DFT results

FeSbO4 (Cmmm) by PBEsol => net magnetic moment μ 0.00 μB per atom
rhodochrosite (MnCO3) by LAK => effective mass of electrons 1.29 m_e
ordered W0.5Mo0.5Sb (P-6m2) by PBEsol => mean density of states in a window of roughly ±0.2 eV centred on EF 0.538 states/eV per atom, Fermi-surface average of vF 4.817 10⁵ m/s
In3GaSe3S, isolated sheet by PBE (remark: doubtful) => directional harmonic mean hole mass ⟨1/mh*⟩⁻¹ 6.342 m_e